formula, symmetry, case, functional, remark, result
tetragonal bilayer strontium ruthenate (0 0 1) surface, -, "top layer O, then Sr", r2SCAN, -, atom-projected moment m of the Ru atoms closest to the surface 1.16 Bohr magnetons
La3FeO7, Cmcm, "(001) surface, ending in half a plane of LaFe over 2 O", r2SCAN, -, atom-projected moment m of the Fe atoms closest to the surface 2.03 Bohr magnetons
"orthorhombic iron(II,III) oxide (0 1 1) surface", Imma, "top layer a half-occupied layer of Fe, then Fe and 4 O", r2SCAN, -, atom-projected moment m of the Fe atoms closest to the surface 3.11 Bohr magnetons
tetragonal Ga₂Rh₄FeY (0 0 1) surface, P4/mmm, "top layer a half-occupied layer of YGa, then 2 Rh", r2SCAN, -, atom-projected moment m of the Rh atoms closest to the surface 0.34 Bohr magnetons; atom-projected moment m of the Fe atoms closest to the surface 3.40 Bohr magnetons
tetragonal CoCaN (1 0 1) surface, P4₂/mmc, "top layer a half-occupied layer of Co, then Ca", r2SCAN, -, atom-projected moment m of the Co atoms closest to the surface 1.75 Bohr magnetons
rhombohedral BaMo₂P₃O₁₂ (101̄4) surface, R3̄c, "top layer 2 O, then Mo", r2SCAN, -, atom-projected moment m of the Mo atoms closest to the surface 1.32 Bohr magnetons
orthorhombic V₂SiO₅ (0 1 1) surface, Fddd, "top layer a half-occupied layer of V, then O", r2SCAN+U, -, atom-projected moment m of the V atoms closest to the surface 1.32 Bohr magnetons
orthorhombic AlAu₂U (1 0 0) surface, Pnma, "top layer 2 Au, then Al", r2SCAN, -, atom-projected moment m of the U atoms closest to the surface 2.85 Bohr magnetons
β-chromium phosphate (1 1 2) surface, Cmcm, "top layer O, then O", r2SCAN+U, -, atom-projected moment m of the Cr atoms closest to the surface 2.39 Bohr magnetons
LiSr3RuO6, R-3c, "(11-20) surface, ending in 2 Sr over 2 O", r2SCAN, -, atom-projected moment m of the Ru atoms closest to the surface 1.50 Bohr magnetons
rhombohedral W₂CoLa₂Sr₂O₁₂ (0001) surface, R3̄m, "top layer Sr, then 3 O", r2SCAN+U, -, atom-projected moment m of the Co atoms closest to the surface 2.59 Bohr magnetons
rhombohedral Fe₃Ge₂ (101̄1) surface, R3̄m, "top layer FeGe, then Ge", r2SCAN, -, atom-projected moment m of the Fe atoms closest to the surface 2.81 Bohr magnetons
orthorhombic CuBaTe₂O₇ (0 1 0) surface, Ama2, "top layer a half-occupied layer of O, then O", r2SCAN, -, atom-projected moment m of the Cu atoms closest to the surface 0.65 Bohr magnetons
L12 trititanium aluminide (1 1 0) surface, -, "top layer a half-occupied layer of TiAl, then 2 Ti", r2SCAN, -, atom-projected moment m of the Ti atoms closest to the surface 0.00 Bohr magnetons
orthorhombic MoCaO₃ (1 0 0) surface, Pnma, "top layer 2 O, then Ca", r2SCAN, -, atom-projected moment m of the Mo atoms closest to the surface 0.71 Bohr magnetons
monoclinic K₂Co(HPO₃)₂·2H₂O (1 0 0) surface, C2/m, "top layer H, then K", r2SCAN+U, -, atom-projected moment m of the Co atoms closest to the surface 2.62 Bohr magnetons
TbCrO4, I41/amd, "(101) surface, ending in O over CrO and O", r2SCAN, 4f moments left out, atom-projected moment m of the Cr atoms closest to the surface 0.03 Bohr magnetons
orthorhombic WAlO₄ (1 1 1) surface, Cmmm, "top layer 2 O, then AlW", r2SCAN+U, -, atom-projected moment m of the W atoms closest to the surface 0.34 Bohr magnetons
stannite copper cobalt tin selenide (0 0 1) surface, -, "top layer a half-occupied layer of Cu, then 2 Se", r2SCAN, -, atom-projected moment m of the Co atoms closest to the surface 2.31 Bohr magnetons
orthorhombic CrDyB₄ (0 1 0) surface, Pbam, "top layer 2 B, then Dy", r2SCAN, 4f moments left out, atom-projected moment m of the Cr atoms closest to the surface 1.41 Bohr magnetons
CaV2O4, P21/c, "(001) surface, ending in Ca over O", r2SCAN+U, -, atom-projected moment m of the V atoms closest to the surface 1.46 Bohr magnetons
monoclinic IrPdSr₃O₆ (0 1 0) surface, C2/c, "top layer Sr₂O₂, then Sr", r2SCAN, -, atom-projected moment m of the Ir atoms closest to the surface 0.41 Bohr magnetons
double perovskite OsSm₂LiO₆ (0 0 1) surface, -, "top layer a half-occupied layer of Sm₂O₂, then 2 O, LiOs, 2 O, Sm₂O₂ and 2 O", r2SCAN, 4f moments left out, atom-projected moment m of the Os atoms closest to the surface 1.28 Bohr magnetons
Mn(OH)Cl, Pnma, "(100) surface, ending in Cl (out of OHCl) over Mn, OH (out of OHCl), OHCl, Mn, Mn, OHCl and OHCl", r2SCAN+U+rVV10, -, atom-projected moment m of the Mn atoms closest to the surface 4.21 Bohr magnetons
gamma-lanthanum (1 0 0) surface, -, "top layer La, then La", r2SCAN, -, atom-projected moment m of the La atoms closest to the surface 0.45 Bohr magnetons
trigonal UNa₂F₆ (101̄0) surface, P3̄, "top layer a half-occupied layer of Na, then 2 F", r2SCAN+U, -, atom-projected moment m of the U atoms closest to the surface 1.63 Bohr magnetons
monoclinic CoNb₂P₆O₂₁ (0 1 0) surface, P2₁/c, "top layer O, then O, a half-occupied layer of O and O", r2SCAN+U, -, atom-projected moment m of the Co atoms closest to the surface 2.61 Bohr magnetons
CsCuUSe3, Cmcm, "(100) surface, ending in CsCuUSe3 over CsCuUSe3", r2SCAN+rVV10, -, atom-projected moment m of the U atoms closest to the surface 2.48 Bohr magnetons
Co3AsO8, C2/m, "(20-1) surface, ending in half a plane of Co over 4 O", r2SCAN+U, -, atom-projected moment m of the Co atoms closest to the surface 0.00 Bohr magnetons
triclinic VMnBiO₅ (0 1 0) surface, P1̄, "top layer O, then V", r2SCAN+U, -, atom-projected moment m of the Mn atoms closest to the surface 4.03 Bohr magnetons
monoclinic V₂CoS₄ (2 0 1̄) surface, C2/m, "top layer S, then VS", r2SCAN, -, atom-projected moment m of the V atoms closest to the surface 1.33 Bohr magnetons; atom-projected moment m of the Co atoms closest to the surface 2.23 Bohr magnetons
tetragonal ScCoSr₂PO₃ (0 0 1) surface, P4/nmm, "top layer O, then Sr", r2SCAN, -, atom-projected moment m of the Co atoms closest to the surface 0.68 Bohr magnetons